Simulation summary

Calculations on F at the O position in ilmenite-type LiNbO₃ (R-3) (1 in 24) with SevenNet-0 (machine-learned potential) yield a substitutional energy of -1.02 eV.

With HSEsol, we obtain for HfZrSe4 (P-3m1) (under +1.5% of biaxial strain in the (0001) plane) a calculated max. energy gap near EF of 0.865 eV and a calculated energy gap between occupied and unoccupied states of 0.865 eV.

Calculations on PtNiCu₂(010) (C2/m) (3.9 Å film) with optB88-vdW yield a calculated band-gap energy of 0.00 eV.

Calculations on ordered In₀.₅Al₀.₅Bi(11-20) (R-3m) (6.4 Å film) with DFT (PBE) yield an avg. NN distance rNN of 2.931 Å, a slab thickness between the outermost nuclei of 5.284 Å and a shortest interatomic distance of 2.744 Å.

Calculations on the (11-20) surface of GaAl3PAs3 (R3m) (10.0 Å film) with r2SCAN meta-GGA yield a CBM depth below vacuum of 4.44 eV.

Calculations on ordered Hf₀.₇₅Zr₀.₂₅S₂ (P2/m) with PBE+D3(BJ) yield a V/N of 21.7 Å³ per atom.

With DFT (PBEsol), we obtain for the (001) surface of monoclinic HfO2 (P21/c) (7.8 Å film) an ionisation energy of 7.24 eV.

With PBE+D3(BJ), we obtain for a sheet of CdI2-type PtO₂ (1 layer) an avg. NN distance rNN of 2.044 Å, a thickness between the outermost atoms of 1.899 Å and a cell length a of 3.135 Å.